Formula & Symmetry & Functional & Remark & Result \\
\hline
Li₂LuAlO₄ & I-42m, tetragonal & PET-OMAD-S (machine-learned potential) & doubtful: it relaxed to a cell whose proportions differ from the given one's by over 8% & shear modulus (Hill average) 48.83 GPa; Young's modulus (Hill average) 123.2 GPa; elastic constant C11 232.8 GPa; elastic constant C12 79.13 GPa; elastic constant C13 62.91 GPa; elastic constant C33 67.55 GPa \\
BaMg₄Ge₂Si & P4/mmm, tetragonal & DFT-HSE06 & - & shear modulus (Hill average) 44.72 GPa; Young's modulus (Hill average) 104.4 GPa; elastic constant C11 115.5 GPa; elastic constant C12 19.29 GPa; elastic constant C13 24.83 GPa; elastic constant C33 102.1 GPa \\
HfS2 & Fd-3m & DFT-r2SCAN & - & shear modulus (Hill average) 33.80 GPa; Young's modulus (Hill average) 82.58 GPa; elastic constant C11 81.44 GPa; elastic constant C12 33.43 GPa; elastic constant C44 42.52 GPa; highest zone-centre vibration of the computed cell 338.1 cm⁻¹ \\
Hg4STeSe2 & Cm & DFT-PBEsol & - & shear modulus (Hill average) 13.32 GPa; Young's modulus (Hill average) 36.52 GPa; highest zone-centre vibration of the computed cell 241.8 cm⁻¹; energy of mixing from Hg4SSe3 and Hg4STe3 in the Cm structure 7.467 meV/atom; Poisson's ratio (Hill average) 0.371; longitudinal speed of sound in a polycrystal 2.857 km/s \\
TiTa₂Al₄ & I4/mmm, tetragonal & DFT-HSE06 & - & shear modulus (Hill average) 94.87 GPa; Young's modulus (Hill average) 232.5 GPa; elastic constant C11 233.9 GPa; elastic constant C12 107.1 GPa; elastic constant C13 77.85 GPa; elastic constant C33 276.3 GPa \\
NbVPd₂ & P4/mmm, tetragonal & MACE-MPA-0 (machine-learned potential) & - & shear modulus (Hill average) 73.84 GPa; Young's modulus (Hill average) 195.4 GPa; elastic constant C11 228.4 GPa; elastic constant C12 175.5 GPa; elastic constant C13 132.9 GPa; elastic constant C33 320.3 GPa \\
Na₃Sc₂AlSb₃H₃ & R3, rhombohedral & DFT-HSE06 & doubtful: the cell is unstable against strain in DFT & shear modulus (Hill average) 9.48 GPa; Young's modulus (Hill average) 26.30 GPa; elastic constant C11 62.56 GPa; elastic constant C12 55.75 GPa; elastic constant C13 14.97 GPa; elastic constant C33 61.91 GPa \\
HgAlPSe & R3m, rhombohedral & PET-OMat-S (machine-learned potential) & - & shear modulus (Hill average) 27.73 GPa; Young's modulus (Hill average) 72.01 GPa; elastic constant C11 96.09 GPa; elastic constant C12 36.65 GPa; elastic constant C13 35.00 GPa; elastic constant C33 136.2 GPa \\